Calculated properties

compound	system	functional	remark	result
Mg substituting for Cu at the (101)[010] symmetric tilt grain boundary in θ-CuAl2	4.34 solute atoms per nm²	DFT (r2SCAN)	a lower structure of the clean boundary exists; the solute changed the boundary's structure	shortest Mg-Cu contact 2.61 Å; shortest Mg-Al contact 2.75 Å; Bader partial charge on the Mg solute 1.54 e; segregation-induced normal expansion of the grain boundary, relative to the undecorated boundary 0.61 Å
Mg at the Σ3(112)[1-10] symmetric tilt GB in fcc Cu	substituting for Cu, 3.19 solute atoms per nm²	DFT (r2SCAN)	-	shortest Mg-Cu contact 2.50 Å; Bader partial charge on the Mg solute 1.59 e; segregation-induced normal expansion of the grain boundary, relative to the undecorated boundary 0.22 Å